- β-NNb2 (P-31m, no. 162), biaxial ε_∥ = +2.4%, (0001) plane: DFT (PBEsol) strain along the (0001) plane normal -2.018 %
- gallium phosphide GaP (R-3m, no. 166), biaxial ε_∥ = +1.5%, (0001) plane: DFT (PBEsol) strain along the (0001) plane normal -0.469 %
- Cd6SeTe5 (P31m, no. 157), biaxial ε_∥ = +0.8%, (0001) plane: DFT (PBE) strain along the (0001) plane normal -0.597 %
- Nb3CN2 (P-3m1), +1.2% biaxial strain in the (0001) plane: DFT (PBEsol) strain along the (0001) plane normal -1.295 %
- Nb7Co6 intermetallic (R-3m, no. 166), biaxial ε_∥ = -1%, (0001) plane: DFT (PBEsol) strain along the (0001) plane normal 0.839 %
- InGaAs2 (R-3m), +0.8% biaxial strain in the (0001) plane: DFT (PBE) strain along the (0001) plane normal -1.082 %
- tantalum molybdenum sulfide TaMoS4 (P-6m2, no. 187), biaxial ε_∥ = +1.5%, (0001) plane: PBE+D3(BJ) strain along the (0001) plane normal -0.356 %
- potassium titanium selenide KTiSe2 (R3m, no. 160), biaxial ε_∥ = -4.5%, (0001) plane: DFT (PBEsol) strain along the (0001) plane normal 2.974 %
- C4GeHf2Si3 (R3m, no. 160), biaxial ε_∥ = +3%, (0001) plane: rev-vdW-DF2 strain along the (0001) plane normal -1.487 %
- Co2AgCu2 intermetallic (R-3m, no. 166), biaxial ε_∥ = +1.2%, (0001) plane: DFT (PBE) strain along the (0001) plane normal -0.810 %
- europium lead sulfide EuPbS2 (R-3m, no. 166), biaxial ε_∥ = -4.5%, (0001) plane: DFT (PBE) strain along the (0001) plane normal 4.242 %
- Ge5Si (P3m1, no. 156), biaxial ε_∥ = +1%, (0001) plane: DFT (PBEsol) strain along the (0001) plane normal -0.397 %
- magnesium zinc tin oxide MgZnSn2O6 (R3, no. 146), biaxial ε_∥ = +3.6%, (0001) plane: DFT (PBEsol) strain along the (0001) plane normal -2.786 %
- NbWSe4 (P-6m2), +3.6% biaxial strain in the (0001) plane: PBE+D3(BJ) strain along the (0001) plane normal -1.276 %
- zinc cadmium selenide ZnCdSe2 (P3m1, no. 156), biaxial ε_∥ = +2.4%, (0001) plane: DFT (PBE) strain along the (0001) plane normal -1.604 %
- cobalt telluride CoTe (P6_3/mmc, no. 194), biaxial ε_∥ = +1.5%, (0001) plane: DFT (PBE) strain along the (0001) plane normal -1.111 %
- LaHg2 intermetallic (P6/mmm, no. 191), biaxial ε_∥ = -1%, (0001) plane: r2SCAN meta-GGA strain along the (0001) plane normal 1.413 %
- SnSSe (P3m1), +1.2% biaxial strain in the (0001) plane: r2SCAN+D3(BJ) strain along the (0001) plane normal -1.012 %
- VWSSe3 (P3m1), +2% biaxial strain in the (0001) plane: PBE+D3(BJ) strain along the (0001) plane normal -0.718 %
- Mo2S7SeTa2 (P3m1, no. 156), biaxial ε_∥ = +0.75%, (0001) plane: PBE+D3(BJ) strain along the (0001) plane normal -0.204 %
- Al2AsGa6P7 (P3m1, no. 156), biaxial ε_∥ = +1.5%, (0001) plane: r2SCAN meta-GGA strain along the (0001) plane normal -0.534 %
- Hf2Ti3CN4 (R3m), -1% biaxial strain in the (0001) plane: DFT (PBE) strain along the (0001) plane normal 0.726 %
- gold copper antimonide Au3Cu5Sb8 (P-3m1, no. 164), biaxial ε_∥ = -2%, (0001) plane: r2SCAN meta-GGA strain along the (0001) plane normal 2.136 %
- S5Se3W4 (P3m1, no. 156), biaxial ε_∥ = -3%, (0001) plane: PBE+D3(BJ) strain along the (0001) plane normal 1.064 %